orthorhombic Ba3TeO4Cl2 [No. 38]; HSE06; computed E_g (direct): 5.00 eV
Fe2F5 [C2/c]; r2SCAN+U; heat of formation: -2.6 eV/atom
VO [Pmmn]; r2SCAN; bulk modulus: 187 GPa
full-Heusler HfMnRh2; PBEsol; net magnetic moment μ: 1.2 μ_B/atom
tetragonal Co2BeGe2 (cobalt beryllium germanide) [No. 116]; r2SCAN; net magnetic moment μ: 0.0 μ_B/atom
tetragonal Ru2MoSb (ruthenium molybdenum antimonide) [No. 139], non-spin-polarized; r2SCAN; calculated density: 11.25 g/cm^3; cohesive energy (E_coh): 5.06 eV/atom; density of states at the Fermi energy: 1.476 per eV per atom
orthorhombic CoFeAlO4 (cobalt iron aluminum oxide) [No. 74]; PBE; V/N: 10 Å^3/atom
monoclinic NiNbN2 (nickel niobium nitride) [No. 12]; r2SCAN+rVV10 (remark: the magnetic order is undecided); energy change from FM to the most stable non-FM ordering: 3 meV per magnetic atom
monoclinic IOCl5 [No. 8]; r2SCAN+D4; net magnetic moment μ: 0.0 μ_B/atom
Bi2AlCrO6 [Pc]; r2SCAN+U; heat of formation: -2.1 eV/atom
trigonal Mo3Ru3H4 (molybdenum ruthenium hydride) [No. 156]; r2SCAN; net magnetic moment μ: 0.0 μ_B/atom
cubic Li-Ca-Bi compound LiCaBi [No. 216]; r2SCANh; computed E_g (direct): 2.31 eV; calculated density: 4.51 g/cm^3
tetragonal SrRu2Ge2 (strontium ruthenium germanide) [No. 139]; r2SCAN; heat of formation: -0.6 eV/atom
D03 Fe3Ni, transition: Curie; PBE linear response, Monte Carlo; linear-response Curie temperature T_C: 1026 K
Mn2RuBr7 [C2/m]; r2SCAN+U+rVV10; maximum atomic magnetic moment μ_max: 4.52 μ_B; magnetisation μ_0M: 0.00 T; energy change from FM to the most stable non-FM ordering: -5 meV per magnetic atom
hexagonal Eu-Hg compound EuHg3 [No. 194]; r2SCAN; net magnetic moment μ: 1.8 μ_B/atom
NaNiAs [P4/nmm]; r2SCAN; calculated density: 4.87 g/cm^3; energy relative to competing phases: 6 meV per atom; cohesive energy (E_coh): 3.29 eV/atom; density of states at the Fermi energy: 0.69 per eV per atom
AlB4O6N [F-43m]; PBE; calculated density: 3.24 g/cm^3; energy relative to competing phases: -18 meV per atom; cohesive energy (E_coh): 6.72 eV/atom
cubic ZrRu2B (zirconium ruthenium boride) [No. 225]; r2SCAN; heat of formation: 0.0 eV/atom
KCoAsO4 [R-3]; r2SCAN; computed band-gap energy: 1.2 eV
rhombohedral Y-Fe-Co-Ni compound Y2Fe6Co9Ni2 [No. 166]; r2SCAN; maximum atomic magnetic moment μ_max: 2.86 μ_B; magnetisation μ_0M: 1.50 T; absolute spin polarisation at the Fermi level: 64 %; energy change from FM to the most stable non-FM ordering: 163.4 meV per magnetic atom
hexagonal ZrNiB4 (zirconium nickel boride) [No. 189]; PBE; net magnetic moment μ: 0.0 μ_B/atom
TbPtSi [P63/mmc]; PBE; heat of formation: -1.1 eV/atom
rhombohedral Mg2Ru5Sb3 (magnesium ruthenium antimonide) [No. 166]; r2SCAN; computed band-gap energy: 0.0 eV
tetragonal Sc-Ir-In compound Sc2IrIn8 [No. 123]; r2SCAN; bulk modulus: 77 GPa
cubic ThTi2N4 (thorium titanium nitride) [No. 227]; r2SCAN; net magnetic moment μ: 0.0 μ_B/atom
monoclinic ordered RbMg0.5Hg0.5Br3 [No. 12]; r2SCAN+rVV10; calculated density: 4.83 g/cm^3; energy relative to competing phases: 28 meV per atom; cohesive energy (E_coh): 2.77 eV/atom
hexagonal Zr-Bi compound ZrBi [No. 194]; r2SCAN; net magnetic moment μ: 0.0 μ_B/atom
monoclinic Na3LuBr6 (sodium lutetium bromide) [No. 14]; PBE; V/N: 30 Å^3/atom
monoclinic LaTaO4 (lanthanum tantalate) [No. 13]; PBE; net magnetic moment μ: 0.0 μ_B/atom
SrAu4Ga4 [P4/nbm]; r2SCAN; V/N: 21 Å^3/atom
monoclinic HfWI7 (hafnium tungsten iodide) [No. 8]; r2SCAN+rVV10; heat of formation: -0.6 eV/atom